DFT results

At the PBEsol on rescaled r2SCAN geometries level, a freestanding 0.84 nm thick membrane with (001) surface orientation, made of NiSi (No. 62) (12 atomic layers, both faces Si-terminated and cut 0.59 Å above the next Ni layer, with 5.9 N atoms/nm² adsorbed in an ordered layer on the top face, 300 K, current along [010]) (remark: not checked against measurements) shows a ballistic conductance per width (Fermi level shifted by -0.2 eV) of 7.04 G₀/nm, a ballistic conductance per width (Fermi level shifted by -0.1 eV) of 7.24 G₀/nm, a ballistic conductance per width (Fermi level shifted by +0.1 eV) of 7.18 G₀/nm and a ballistic conductance per width (Fermi level shifted by +0.2 eV) of 7.08 G₀/nm.
At the PBEsol on rescaled r2SCAN geometries level, a freestanding 0.43 nm thick membrane with (111) surface orientation, made of RuAl (No. 221) (5 atomic layers, both faces Al-terminated, 300 K, current along [10-1]) (remark: not checked against measurements; functionals differ widely on its moments) shows a ballistic conductance per width of 4.14 G₀/nm, a ballistic conductance per cross-sectional area of 0.747 ×10¹⁵ S/m², a ratio to the bulk's ballistic conductance per area of 0.545 and a ratio to the bulk's conductivity (at the same constant relaxation time) of 0.342.
According to RPBE on rescaled r2SCAN geometries, a freestanding 2.33 nm thick membrane with (110) surface orientation, made of IrAl (No. 221) (11 atomic layers, 300 K, current along [001]) (remark: not checked against measurements) has a ballistic conductance per width (Fermi level shifted by -0.2 eV) of 15.0 G₀/nm, a ballistic conductance per width (Fermi level shifted by -0.1 eV) of 13.8 G₀/nm, a ballistic conductance per width (Fermi level shifted by +0.1 eV) of 12.9 G₀/nm and a ballistic conductance per width (Fermi level shifted by +0.2 eV) of 13.5 G₀/nm.
At the PBEsol on rescaled r2SCAN geometries level, a freestanding 1.37 nm thick membrane with (100) surface orientation, made of ZrN (No. 225) (6 atomic layers, 300 K, current along [011]) (remark: not checked against measurements) shows a ballistic conductance per width of 16.5 G₀/nm, a ballistic conductance per cross-sectional area of 0.935 ×10¹⁵ S/m², a ratio to the bulk's ballistic conductance per area of 0.817 and a ratio to the bulk's conductivity (at the same constant relaxation time) of 0.761.
At the RPBE on rescaled PBEsol geometries level, a freestanding 1.27 nm thick membrane with (100) surface orientation, made of CoAl (No. 221) (9 atomic layers, both faces Al-terminated, 300 K, current along [011]) (remark: not checked against measurements) shows a ballistic conductance per width of 9.31 G₀/nm, a ballistic conductance per cross-sectional area of 0.558 ×10¹⁵ S/m², a ratio to the bulk's ballistic conductance per area of 1.33, a ratio to the bulk's conductivity (at the same constant relaxation time) of 1.35 and a share of the ballistic conductance in the majority spin channel of 79 %.
At the r²SCAN level, a free-standing 0.71 nm thick (10-10) film of Os (P63/mmc) (6 atomic layers, both faces Os-terminated and cut 0.79 Å above the next layer, 300 K, current along [1-210]) (remark: not checked against measurements; magnetic here, unlike the bulk, perhaps spuriously; functionals differ widely on its moments) shows a ballistic conductance per width (Fermi level shifted by -0.2 eV) of 14.8 G₀/nm, a ballistic conductance per width (Fermi level shifted by -0.1 eV) of 15.0 G₀/nm, a ballistic conductance per width (Fermi level shifted by +0.1 eV) of 14.8 G₀/nm and a ballistic conductance per width (Fermi level shifted by +0.2 eV) of 14.4 G₀/nm.
At the PBEsol on rescaled r2SCAN geometries level, a freestanding 1.23 nm thick membrane with (100) surface orientation, made of Ag (No. 225) (6 atomic layers, 300 K, current along [011]) (remark: not checked against measurements) shows a ballistic conductance per width of 13.6 G₀/nm, a ballistic conductance per cross-sectional area of 0.865 ×10¹⁵ S/m², a ratio to the bulk's ballistic conductance per area of 0.935 and a ratio to the bulk's conductivity (at the same constant relaxation time) of 0.866.
At the PBEsol on rescaled r2SCAN geometries level, a freestanding 1.11 nm thick membrane with (111) surface orientation, made of Ir (No. 225) (5 atomic layers, 300 K, current along [10-1]) (remark: not checked against measurements) shows a ballistic conductance per width of 26.4 G₀/nm, a ballistic conductance per cross-sectional area of 1.85 ×10¹⁵ S/m², a ratio to the bulk's ballistic conductance per area of 0.905 and a ratio to the bulk's conductivity (at the same constant relaxation time) of 0.738.
According to PBEsol on rescaled r2SCAN geometries, a free-standing 0.4 nm thick (100) film of Al (Fm-3m) (2 atomic layers, 300 K, current along [001]) (remark: not checked against measurements) has a ballistic conductance per width (Fermi level shifted by -0.2 eV) of 8.79 G₀/nm, a ballistic conductance per width (Fermi level shifted by -0.1 eV) of 8.83 G₀/nm, a ballistic conductance per width (Fermi level shifted by +0.1 eV) of 8.99 G₀/nm and a ballistic conductance per width (Fermi level shifted by +0.2 eV) of 9.59 G₀/nm.
At the RPBE on rescaled r2SCAN geometries level, a freestanding 0.57 nm thick membrane with (110) surface orientation, made of CuAl₂ (No. 140) (5 atomic layers, both faces Al-terminated and cut 1.35 Å above the next Al layer, with 4.9 O atoms/nm² adsorbed in an ordered layer on the top face, 300 K, current along [1-1-1]) (remark: not checked against measurements) shows a ballistic conductance per width of 3.07 G₀/nm, a ballistic conductance per cross-sectional area of 0.413 ×10¹⁵ S/m², a ratio to the bulk's ballistic conductance per area of 0.425, a ratio to the bulk's conductivity (at the same constant relaxation time) of 0.300 and a ratio to the clean film's ballistic conductance (along the same crystal direction) of 0.394.
According to PBEsol + non-self-consistent spin-orbit coupling on rescaled r2SCAN geometries, a freestanding 1.42 nm thick membrane with (100) surface orientation, made of Mo (No. 229) (9 atomic layers, 300 K, current along [011]) (remark: not checked against measurements) has a ballistic conductance per width of 16.8 G₀/nm, a ballistic conductance per cross-sectional area of 0.925 ×10¹⁵ S/m², a ratio to the bulk's ballistic conductance per area of 0.757 and a ratio to the bulk's conductivity (at the same constant relaxation time) of 0.389.
At the PBEsol on rescaled r2SCAN geometries level, a freestanding 0.7 nm thick membrane with (101̄0) surface orientation, made of Ru (No. 194) (6 atomic layers, both faces Ru-terminated and cut 0.78 Å above the next layer, with 8.7 N atoms/nm² adsorbed in an ordered layer on the top face, 300 K, current along [0001]) (remark: not checked against measurements; functionals differ widely on its moments) shows a ballistic conductance per width of 6.78 G₀/nm, a ballistic conductance per cross-sectional area of 0.751 ×10¹⁵ S/m², a ratio to the bulk's ballistic conductance per area of 0.444, a ratio to the bulk's conductivity (at the same constant relaxation time) of 0.160, a share of the ballistic conductance in the majority spin channel of 56 % and a ratio to the clean film's ballistic conductance (along the same crystal direction) of 0.521.
According to r²SCAN, a freestanding 1.05 nm thick membrane with (110) surface orientation, made of RhAl (No. 221) (5 atomic layers, with 8 H atoms/nm² adsorbed in an ordered layer on the top face, 300 K, current along [001]) (remark: not checked against measurements) has a ballistic conductance per width of 7.40 G₀/nm, a ballistic conductance per cross-sectional area of 0.545 ×10¹⁵ S/m², a ratio to the bulk's ballistic conductance per area of 1.16, a ratio to the bulk's conductivity (at the same constant relaxation time) of 1.06 and a ratio to the clean film's ballistic conductance (along the same crystal direction) of 0.820.
At the PBEsol on rescaled r2SCAN geometries level, a freestanding 2.28 nm thick membrane with (100) surface orientation, made of Rh (No. 225) (12 atomic layers, 300 K, current along [001]) (remark: not checked against measurements) shows a ballistic conductance per width (Fermi level shifted by -0.2 eV) of 54.6 G₀/nm, a ballistic conductance per width (Fermi level shifted by -0.1 eV) of 55.8 G₀/nm, a ballistic conductance per width (Fermi level shifted by +0.1 eV) of 55.1 G₀/nm and a ballistic conductance per width (Fermi level shifted by +0.2 eV) of 56.3 G₀/nm.
At the r²SCAN level, a freestanding 0.42 nm thick membrane with (110) surface orientation, made of TiAl (No. 123) (indices of the four-atom cell, 3 atomic layers, both faces Al-terminated, 300 K, current along [1-10]) (remark: not checked against measurements) shows a ballistic conductance per width (Fermi level shifted by -0.2 eV) of 4.95 G₀/nm, a ballistic conductance per width (Fermi level shifted by -0.1 eV) of 4.08 G₀/nm, a ballistic conductance per width (Fermi level shifted by +0.1 eV) of 3.85 G₀/nm and a ballistic conductance per width (Fermi level shifted by +0.2 eV) of 3.77 G₀/nm.
At the PBEsol + non-self-consistent spin-orbit coupling on rescaled r2SCAN geometries level, a freestanding 0.22 nm thick membrane with (110) surface orientation, made of W (No. 229) (1 atomic layer, 300 K, current along [1-1-1]) (remark: not checked against measurements) shows a ballistic conductance per width (Fermi level shifted by -0.2 eV) of 8.50 G₀/nm, a ballistic conductance per width (Fermi level shifted by -0.1 eV) of 8.37 G₀/nm, a ballistic conductance per width (Fermi level shifted by +0.1 eV) of 8.49 G₀/nm and a ballistic conductance per width (Fermi level shifted by +0.2 eV) of 8.75 G₀/nm.